Calculated properties

bare Cu(100), surface Cu atom (bonded to 8 Cu, and to C of the adsorbate; 0.1 Å above the adsorbate-free surface's top heavy atom) beside intact adsorbed pyridine, coverage 0.99 per nm² by r2SCAN+rVV10 => shortest Cu-Cu bond distance 2.50 Å, upper end of the Cu–Cu bond-length range 2.62 Å, r(Cu_surf–C_ads) 2.22 Å